Calculated properties

Sr2MgUO6 (space group No. 14) by r²SCAN (remark: without LO-TO splitting) -> highest Γ-point phonon frequency 744 cm⁻¹
NbS2F2 (space group P-1) by r²SCAN+rVV10 (remark: without LO-TO splitting) -> highest Γ-point phonon frequency 591 cm⁻¹
NiO2 (space group No. 186) by r²SCAN+U+rVV10 (remark: without LO-TO splitting) -> highest Γ-point phonon frequency 703 cm⁻¹
Ba3SbP (space group P21/c) by r²SCAN+rVV10 (remark: without LO-TO splitting) -> highest Γ-point phonon frequency 232 cm⁻¹
NaAlGe (space group No. 129) by r²SCAN (remark: without LO-TO splitting) -> highest Γ-point phonon frequency 348 cm⁻¹
ZnSe2O5 (space group C2/c) by r²SCAN (remark: without LO-TO splitting) -> highest Γ-point phonon frequency 868 cm⁻¹
WMo3S8 (space group No. 187) by r²SCAN+rVV10 (remark: without LO-TO splitting) -> highest Γ-point phonon frequency 473 cm⁻¹
Tb2Co2I (space group No. 194) by r²SCAN (remark: without LO-TO splitting) -> highest Γ-point phonon frequency 256 cm⁻¹
MgCd2O3 (space group No. 164) by r²SCAN (remark: without LO-TO splitting) -> highest Γ-point phonon frequency 521 cm⁻¹
MgFeTeO6 (space group P312) by r²SCAN+U (remark: without LO-TO splitting) -> highest Γ-point phonon frequency 730 cm⁻¹
Ba2TiO4 (space group No. 139) by r²SCAN (remark: has imaginary modes; without LO-TO splitting) -> highest Γ-point phonon frequency 519 cm⁻¹
Bi2(SO4)3 (space group No. 15) by r²SCAN (remark: without LO-TO splitting) -> highest Γ-point phonon frequency 1200 cm⁻¹